Computed values

iron diphosphide (Immm, orthorhombic) / PET-OMat-S (machine-learned potential) / highest zone-centre vibration of the computed cell: 393.6 cm⁻¹
tungsten trisulphide (P4/ncc, tetragonal) / GGA-PBEsol / highest zone-centre vibration of the computed cell: 538.8 cm⁻¹
MgCdRh2Ge (Cm, monoclinic) / PET-OMat-S (machine-learned potential) / highest zone-centre vibration of the computed cell: 306.1 cm⁻¹ / energy of mixing from Mg2Rh2Ge and Cd2Rh2Ge in the Immm structure: -2.000 meV/atom
Zn4Hf3SnO12 (P-1, triclinic) / r²SCAN / highest zone-centre vibration of the computed cell: 750.9 cm⁻¹
SrNiSiGe2 (Fmm2, orthorhombic) / MACE-MPA-0 (machine-learned potential) / highest zone-centre vibration of the computed cell: 288.4 cm⁻¹ / energy of mixing from SrNiSi3 and SrNiGe3 in the I4mm structure: 14.64 meV/atom
BeAgAuGeO4 (I-4, tetragonal) / r²SCAN / highest zone-centre vibration of the computed cell: 806.9 cm⁻¹
Sc3TlIn2Te6 (C2/m, monoclinic) / r²SCAN / highest zone-centre vibration of the computed cell: 235.0 cm⁻¹ / energy of mixing from ScInTe2 and ScTlTe2 in the R-3m structure: 0.758 meV/atom
NbWRuNi (P-1, triclinic) / SevenNet-l3i5 (machine-learned potential) / highest zone-centre vibration of the computed cell: 199.2 cm⁻¹